Calculated properties

r²SCAN+DMFT at 600 K with a fixed double counting, paramagnetic, from the conductivity under 0.5 eV predicts that Fe5Ga3Ge2 [P4/mmm, No. 123] (double counting: fixed, bands: r2scan, kelvin: 600, wavelength: 5000) has a plasma energy of the conductivity under 0.5 eV by DMFT of 4.01 eV.
r²SCAN+DMFT at 600 K with no U on the anions, paramagnetic, from the conductivity under 0.5 eV gives 6H-perovskite Ba3MgIr2O9 (double counting: following, kelvin: 600, wavelength: 633) a plasma energy of the conductivity under 0.5 eV by DMFT of 2.43 eV.
r²SCAN+DMFT at 600 K with J = 1.15 eV and a fixed double counting, paramagnetic, from the conductivity under 0.5 eV predicts that Hf2Mn3Ni [R-3m] (j: 1.15, double counting: fixed, bands: r2scan, kelvin: 600, wavelength: 5000) has a plasma energy of the conductivity under 0.5 eV by DMFT of 3.99 eV.
r²SCAN+DMFT at 600 K with a fixed double counting, paramagnetic, from the conductivity under 0.5 eV gives Fe6Ga5 [C2/m, No. 12] a plasma energy of the conductivity under 0.5 eV by DMFT of 3.64 eV.
r²SCAN+DMFT at 600 K with a fixed double counting, paramagnetic, from the conductivity under 0.5 eV predicts that MgMn6Sn6 [P6/mmm] has a plasma energy of the conductivity under 0.5 eV by DMFT of 3.36 eV.
r²SCAN+DMFT at 600 K with J = 0.3 eV and a fixed double counting, paramagnetic, from the conductivity under 0.5 eV predicts that Mn4Fe2Ga3 [P-3m1] (j: 0.3, double counting: fixed, bands: r2scan, kelvin: 600, wavelength: 5000) has a plasma energy of the conductivity under 0.5 eV by DMFT of 4.30 eV.
r²SCAN+DMFT at 600 K with no U on the anions, paramagnetic, from the conductivity under 0.5 eV gives Na2Ni3O5 [C2/m] (double counting: following, bands: r2scan, kelvin: 600, wavelength: 633) a plasma energy of the conductivity under 0.5 eV by DMFT of 1.99 eV.
r²SCAN+DMFT at 600 K with a fixed double counting, paramagnetic, from the conductivity under 0.5 eV predicts that Ho2Co15Ni2 [R-3m, No. 166] has a plasma energy of the conductivity under 0.5 eV by DMFT of 5.22 eV.
r²SCAN+DMFT at 600 K with no U on the anions, paramagnetic, from the conductivity under 0.5 eV gives CaTi2N3 [P-3m1, No. 164] (double counting: following, bands: r2scan, kelvin: 600, wavelength: 5000) a plasma energy of the conductivity under 0.5 eV by DMFT of 3.76 eV.
r²SCAN+DMFT at 600 K with U = 8 eV and no U on the anions, paramagnetic, from the conductivity under 0.5 eV gives Ba2VO4 [P21/c, No. 14] (u: 8.0, double counting: following, bands: r2scan, kelvin: 600, wavelength: 633) (remark: as a metal, which may be false) a plasma energy of the conductivity under 0.5 eV by DMFT of 0.36 eV.
r²SCAN+DMFT at 600 K with no U on the anions, paramagnetic, from the conductivity under 0.5 eV gives ScTiN2 [R-3m, No. 166] a plasma energy of the conductivity under 0.5 eV by DMFT of 5.57 eV.
r²SCAN+DMFT at 600 K with a fixed double counting, paramagnetic, from the conductivity under 0.5 eV gives Mn3Co [Cmcm, No. 63] a plasma energy of the conductivity under 0.5 eV by DMFT of 4.63 eV.